First-principles data

* clean (110) surface of tungsten, trichloro(cyclopentadienyl)hafnium adsorbed on a full inhibitor layer of (dimethylamino)trimethylsilane (bound by SiMe3(NMe2) → SiC5H14N* + ½ H2; 2.0 per nm²), less one molecule per cell,, surface cell area 1.48 nm²: transition-state theory on r2SCAN+rVV10 (remark: not checked against measurements; with estimated vibrations) molecular desorption activation energy from the local Arrhenius slope at 250 °C 3.07 eV, log10 of the pre-exponential factor for molecular desorption in s⁻¹ at 250 °C 18.7, log10[k_des,mol (s⁻¹)] at 150 °C -18.0, log10[k_des,mol (s⁻¹)] at 250 °C -11.0, log10[k_des,mol (s⁻¹)] at 350 °C -6.2
* amorphous SiO₂ with 4.1 OH/nm², HfI4 adsorbed, surface cell area 1.45 nm²: transition-state theory on rev-vdW-DF2//r2SCAN+rVV10 (remark: not checked against measurements; one patch of a glass that a learned potential made; the reference surface relaxed to a lower form; the slab has a lower form) molecular desorption activation energy from the local Arrhenius slope at 250 °C 1.01 eV, log10[k_des,mol (s⁻¹)] at 150 °C 6.5, log10[k_des,mol (s⁻¹)] at 250 °C 8.8, log10[k_des,mol (s⁻¹)] at 350 °C 10.4, log10[k_des,mol (s⁻¹)] at 450 °C 11.5
* bare TiN(100), bis(ethylbenzene)molybdenum adsorbed on a full inhibitor layer of ethanol (bound by EtOH → C2H5O* + ½ H2; 6.7 per nm²), less one molecule per cell,, 1.78 nm² cell: transition-state theory on rev-vdW-DF2//r2SCAN+rVV10 (remark: not checked against measurements; with estimated vibrations) molecular desorption activation energy from the local Arrhenius slope at 250 °C 0.62 eV, log10[k_des,mol (s⁻¹)] at 150 °C 11.0, log10[k_des,mol (s⁻¹)] at 250 °C 12.5
* clean (0001) surface of ruthenium, tetrakis(dimethylamido)hafnium adsorbed on a full inhibitor layer of benzotriazole (bound by benzotriazole → C6H5N3*; 1.9 per nm²), less one molecule per cell,, surface cell area 1.57 nm²: transition-state theory on r2SCAN+rVV10 (remark: not checked against measurements; with estimated vibrations) molecular desorption activation energy from the local Arrhenius slope at 250 °C 2.70 eV, log10 of the pre-exponential factor for molecular desorption in s⁻¹ at 250 °C 23.6, log10[k_des,mol (s⁻¹)] at 150 °C -8.6, log10[k_des,mol (s⁻¹)] at 250 °C -2.4, log10[k_des,mol (s⁻¹)] at 350 °C 1.7
* amorphous TiO₂ with 4.1 OH/nm², MoO2Cl2 adsorbed on a full inhibitor layer of ethanol (bound by EtOH + OH* → C2H5O* + H2O; 4.1 per nm²), surface cell area 1.46 nm²: transition-state theory on ωB97M-V//r2SCAN+rVV10 (remark: not checked against measurements; one patch of a glass that a learned potential made; with estimated vibrations) molecular desorption activation energy from the local Arrhenius slope at 400 °C 0.98 eV, log10[k_des,mol (s⁻¹)] at 250 °C 8.4, log10[k_des,mol (s⁻¹)] at 400 °C 10.6, log10[k_des,mol (s⁻¹)] at 550 °C 11.9
* amorphous HfO2 with 6.7 OH per nm², dichlorobis(cyclopentadienyl)hafnium adsorbed on a full inhibitor layer of acetic acid (bound by AcOH + OH* → C2H3O2* + H2O; 6.7 per nm²), less one molecule per cell,, 1.19 nm² cell: transition-state theory on r2SCAN+rVV10 (remark: not checked against measurements; a better pose may have been missed; one patch of a glass that a learned potential made; with estimated vibrations) molecular desorption activation energy from the local Arrhenius slope at 250 °C 0.65 eV, log10 of the pre-exponential factor for molecular desorption in s⁻¹ at 250 °C 17.6, log10[k_des,mol (s⁻¹)] at 150 °C 9.9, log10[k_des,mol (s⁻¹)] at 250 °C 11.4, log10[k_des,mol (s⁻¹)] at 350 °C 12.4
* bare Mo(110), MoO2Cl2 adsorbed on a full inhibitor layer of HCOOH (bound by HCOOH → CHO2* + ½ H2; 7.2 per nm²), less one molecule per cell,, 1.54 nm² cell: transition-state theory on rev-vdW-DF2//r2SCAN+rVV10 (remark: not checked against measurements; with estimated vibrations) molecular desorption activation energy from the local Arrhenius slope at 400 °C 1.59 eV, log10[k_des,mol (s⁻¹)] at 250 °C 2.8, log10[k_des,mol (s⁻¹)] at 400 °C 6.2, log10[k_des,mol (s⁻¹)] at 550 °C 8.4
* Cu₂O(100) slab with 5.6 bridge-bonded OH per nm² (native Cu oxide model), bis(ethylcyclopentadienyl)ruthenium adsorbed on a full inhibitor layer of bis(dimethylamino)dimethylsilane (bound by SiMe2(NMe2)2 + H* → SiC4H12N* + C2H7N; 1.4 per nm²), surface cell area 1.43 nm²: transition-state theory on HSE06-D3(BJ)//r2SCAN+rVV10 (remark: not checked against measurements; with estimated vibrations) molecular desorption activation energy from the local Arrhenius slope at 250 °C 0.81 eV, log10[k_des,mol (s⁻¹)] at 150 °C 8.5, log10[k_des,mol (s⁻¹)] at 250 °C 10.4, log10[k_des,mol (s⁻¹)] at 350 °C 11.6
* amorphous Al₂O₃ with 7.2 × 10¹⁴ F atoms/cm², aniline adsorbed, surface cell area 1.11 nm²: transition-state theory on ωB97M-V//r2SCAN+rVV10 (remark: not checked against measurements; includes a rearrangement of the surface; one patch of a glass that a learned potential made; the slab has a lower form) molecular desorption activation energy from the local Arrhenius slope at 250 °C 1.98 eV, log10[k_des,mol (s⁻¹)] at 150 °C -5.3, log10[k_des,mol (s⁻¹)] at 250 °C -0.8, log10[k_des,mol (s⁻¹)] at 350 °C 2.2, log10[k_des,mol (s⁻¹)] at 450 °C 4.4
* NH₂/NH-terminated amorphous Si₃N₄ (4.3 NH₂/nm², 4.3 NH/nm²), MoO2Cl2 adsorbed on a full inhibitor layer of butyltrihydroxysilane (bound by Si(nBu)(OH)3 + NH2* → SiC4H11O3* + NH3; 3.4 per nm²), less one molecule per cell,, surface cell area 1.16 nm²: transition-state theory on ωB97M-V//r2SCAN+rVV10 (remark: not checked against measurements; one patch of a glass that a learned potential made; the reference layer relaxed to a lower form; the slab has a lower form; with estimated vibrations) molecular desorption activation energy from the local Arrhenius slope at 400 °C 1.36 eV, log10[k_des,mol (s⁻¹)] at 250 °C 5.0, log10[k_des,mol (s⁻¹)] at 400 °C 8.0, log10[k_des,mol (s⁻¹)] at 550 °C 9.8
* clean (0001) surface of cobalt, tricarbonyl(trimethylenemethane)ruthenium adsorbed on a full inhibitor layer of (dimethylamino)trimethylsilane (bound by SiMe3(NMe2) → SiC5H14N* + ½ H2; 2.0 per nm²), surface cell area 1.47 nm²: transition-state theory on optB88-vdW//r2SCAN+rVV10 (remark: not checked against measurements; it binds more strongly between the inhibitors; rates may be too high at low temperature; with estimated vibrations) molecular desorption activation energy from the local Arrhenius slope at 250 °C 0.74 eV, log10[k_des,mol (s⁻¹)] at 150 °C 8.8, log10[k_des,mol (s⁻¹)] at 250 °C 10.5, log10[k_des,mol (s⁻¹)] at 350 °C 11.6
* clean (111) surface of platinum, (benzene)(1,3-cyclohexadiene)ruthenium adsorbed, surface cell area 1.07 nm²: transition-state theory on r2SCAN+rVV10 (remark: a lower, reacted state exists; its electronic state is in doubt) molecular desorption activation energy from the local Arrhenius slope at 250 °C 1.81 eV, log10 of the pre-exponential factor for molecular desorption in s⁻¹ at 250 °C 18.8, log10[k_des,mol (s⁻¹)] at 150 °C -2.8, log10[k_des,mol (s⁻¹)] at 250 °C 1.3, log10[k_des,mol (s⁻¹)] at 350 °C 4.1, log10[k_des,mol (s⁻¹)] at 450 °C 6.1
* clean (111) surface of copper, HfCl4 adsorbed on a full inhibitor layer of hexanethiol (bound by HexSH → C6H13S* + ½ H2; 6.1 per nm²), less one molecule per cell,, surface cell area 1.48 nm²: transition-state theory on optB88-vdW//r2SCAN+rVV10 (remark: not checked against measurements; with estimated vibrations) molecular desorption activation energy from the local Arrhenius slope at 250 °C 0.54 eV, log10[k_des,mol (s⁻¹)] at 150 °C 10.0, log10[k_des,mol (s⁻¹)] at 250 °C 11.3, log10[k_des,mol (s⁻¹)] at 350 °C 12.1
* AlN(0001) with every outermost Al atom capped, 75% by NH₂ and 25% by NH₃, dicarbonyl(methylcyclopentadienyl)(nitrosyl)molybdenum adsorbed, surface cell area 1.00 nm²: transition-state theory on ωB97M-V//r2SCAN+rVV10 (remark: not checked against measurements; the polar slab has an unscreened field) molecular desorption activation energy from the local Arrhenius slope at 250 °C 0.65 eV, log10[k_des,mol (s⁻¹)] at 150 °C 10.0, log10[k_des,mol (s⁻¹)] at 250 °C 11.5, log10[k_des,mol (s⁻¹)] at 350 °C 12.5, log10[k_des,mol (s⁻¹)] at 450 °C 13.2
* bare C54-TiSi2(001), bis(cyclopentadienyl)dihydridomolybdenum adsorbed, 1.57 nm² cell: transition-state theory on rev-vdW-DF2//r2SCAN+rVV10 (remark: not checked against measurements; the adsorbed molecule has a nearly broken bond; the slab has a lower form) molecular desorption activation energy from the local Arrhenius slope at 250 °C 2.04 eV, log10[k_des,mol (s⁻¹)] at 150 °C -6.2, log10[k_des,mol (s⁻¹)] at 250 °C -1.6, log10[k_des,mol (s⁻¹)] at 350 °C 1.6, log10[k_des,mol (s⁻¹)] at 450 °C 3.8
* clean (111) surface of iridium, RuO4 adsorbed, surface cell area 1.02 nm²: transition-state theory on optB88-vdW//r2SCAN+rVV10 (remark: not checked against measurements; a lower, reacted state exists) molecular desorption activation energy from the local Arrhenius slope at 250 °C 2.76 eV, log10[k_des,mol (s⁻¹)] at 150 °C -15.4, log10[k_des,mol (s⁻¹)] at 250 °C -9.1, log10[k_des,mol (s⁻¹)] at 350 °C -4.9, log10[k_des,mol (s⁻¹)] at 450 °C -1.8